Simulation summary

We ran PBEsol on the (111) surface of Nb (space group Fd-3m) (11.0 Å film) and found that its work function Φ is 4.30 eV. As measured, Nb (bcc, Im-3m) has a work function of 4.36 eV (single crystal, (111) face).

When a (110) surface slab of Y4AgAl3 (~10 Å thick, outermost Al replaced by Cd) is calculated with PBEsol, the work function Φ is 3.57 eV.

We ran r2SCAN on a (0001)-oriented NiAu4Sn10 surface (space group R-3m, #166) (19.9 Å thick layer) and found that its work function Φ is 4.14 eV.

When a (110)-oriented Ag3CuAl2 surface (space group P4mm, #99) (10.7 Å thick layer) is calculated with LDA, the work function Φ is 4.72 eV.

We ran rVV10 on the (0001) surface of Au2Sb (space group P63/mmc) (12.8 Å film) (remark: doubtful) and found that its work function Φ is 4.90 eV.

We ran r2SCAN on a (100)-oriented Sc2Cu2Zn surface (space group P4/mbm, #127) (7.0 Å thick layer) and found that its work function Φ is 3.50 eV.

When a two-dimensional (2D) nanosheet of ZrVSe4 (space group P2/m, #10) (number of layers: 2) is calculated with TM, the work function Φ is 5.61 eV.

When a (001)-oriented Sr2Pt2Al3 surface (space group C2/m, #12) (6.5 Å thick layer) is calculated with HISS (remark: doubtful), the work function Φ is 3.42 eV.

We ran r2SCAN on the (110) surface of Y5PtZn4 (space group P4/mmm) (5.0 Å film) and found that its work function Φ is 3.32 eV.

We ran r2SCAN on a (11-20)-oriented TiTa2NbMo4 surface (space group R-3m, #166) (6.8 Å thick layer) and found that its work function Φ is 4.69 eV.

We ran HSE06+D3(BJ) on a two-dimensional (2D) nanosheet of LuHCl (space group R-3m, #166) (number of layers: 3) (remark: doubtful) and found that its work function Φ is 2.84 eV.

We ran EV93 on a (100)-oriented LuPd2Si surface (space group Pnma, #62) (3.6 Å thick layer) and found that its work function Φ is 3.55 eV.

When a (101)-oriented Y5Au4Al surface (space group P4/mmm, #123) (7.0 Å thick layer) is calculated with r2SCAN, the work function Φ is 3.43 eV.

When a (110)-oriented Ca5Ag surface (space group P4/mmm, #123) (10.7 Å thick layer) is calculated with PBEsol, the work function Φ is 2.83 eV.

We ran PBEsol on a (001)-oriented Y4CoPd surface (space group C2/c, #15) (10.2 Å thick layer) and found that its work function Φ is 3.03 eV.

We ran EV93 on a (110)-oriented arsenopyrite-type FeAsSe surface (11.8 Å thick layer) (remark: doubtful) and found that its work function Φ is 4.33 eV.

We ran r2SCAN on a (110)-oriented TiNb surface (space group I4/mmm, #139) (11.4 Å thick layer) and found that its work function Φ is 3.41 eV.

When a (001) film of MnSi2 (about 15 Å thick) is calculated with HSE06 (remark: doubtful), the work function Φ is 4.61 eV.

When a (10-10)-oriented Sc3PdAl3Si2 surface (space group P-62m, #189) (17.1 Å thick layer) is calculated with r2SCAN, the work function Φ is 3.29 eV.

When the (100) surface of ZrTiZnGa (space group I-4m2) (6.2 Å film) is calculated with vdW-DF2, the work function Φ is 4.10 eV.

We ran PBEsol on a (001)-oriented ScPd4Au5 surface (space group P-1, #2) (6.1 Å thick layer) and found that its work function Φ is 5.11 eV.

When a (10-11)-oriented Cu3Si2 surface (space group R-3m, #166) (9.3 Å thick layer) is calculated with HSE06, the work function Φ is 4.56 eV.

When a two-dimensional (2D) nanosheet of YGaI (space group P-3m1, #164) (number of layers: 2) is calculated with rSCAN, the work function Φ is 4.23 eV.

When a (100)-oriented LaZnNiGe2 surface (space group I-4m2, #119) (6.2 Å thick layer) is calculated with r2SCAN+rVV10, the work function Φ is 4.05 eV.